First-principles data

With DD-PBE0 on HSE06 geometries, we obtain for a N–N defect pair (N$_{O}$–N$_{O}$) in monoclinic HfO$_{2}$ (P2$_{1}$/c, no. 14) (charge +1, spin 1/2, on the O site with 3 Hf at a mean 2.08 Å and the O site with 3 Hf at a mean 2.08 Å, about C1 symmetry, nucleus: Hf with 6 O at 2.04 to 2.26 Å and 1 N at 2.19 Å, 3.04 Å from the atom with the most spin) (remark: the isotropic part lacks core polarization) an isotropic hyperfine coupling constant of ¹⁷⁷Hf of 82.2 MHz and a ¹⁷⁷Hf anisotropic hyperfine parameter b (A∥ = a + 2b) of 6.40 MHz.

Calculations on a La dopant on a Hf site (La$_{Hf}$) in HfZrO$_{4}$ (Pc, no. 7) (polar orthorhombic phase, Hf and Zr in alternate (001) planes, charge 0, spin 1/2, about C1 symmetry, nucleus: Hf with 7 O at 2.02 to 2.23 Å, 2.2 Å from the atom with the most spin) with PBEsol on HSE06 geometries (remark: a lower, rearranged state exists; the defect's images may have set the spin's place; the isotropic part lacks core polarization) yield an isotropic hyperfine coupling constant of ¹⁷⁷Hf of -17.4 MHz and a ¹⁷⁷Hf anisotropic hyperfine parameter b (A∥ = a + 2b) of -0.42 MHz.

Calculations on Al on Si's site in HfSiO4 (I41/amd) (charge +1, spin 1, about C2 symmetry, nucleus: Hf with 8 O at 2.05 to 2.29 Å, 2.19 Å from the atom with the most spin, mean of 2 alike) with r2SCAN on HSE06 geometries (remark: a lower, rearranged state exists; the isotropic part lacks core polarization) yield an isotropic hyperfine coupling constant of ¹⁷⁷Hf of -6.97 MHz and a ¹⁷⁷Hf anisotropic hyperfine parameter b (A∥ = a + 2b) of -0.32 MHz.

Calculations on a Hf–vacancy defect pair (Hf$_{In}$–V$_{Zn}$) in InGaZnO$_{4}$ (P2/m, no. 10) (Ga and Zn ordered in rows, charge 0, spin 1/2, on the In site with 6 O at a mean 2.19 Å, about C1 symmetry, nucleus: Hf with 7 O at 2.00 to 2.44 Å, part of the defect, 4.31 Å from the atom with the most spin) with PBEsol on HSE06 geometries (remark: this charge is never the stable one; the isotropic part lacks core polarization) yield an isotropic hyperfine coupling constant of ¹⁷⁷Hf of -2.22 MHz and a ¹⁷⁷Hf anisotropic hyperfine parameter b (A∥ = a + 2b) of 0.18 MHz.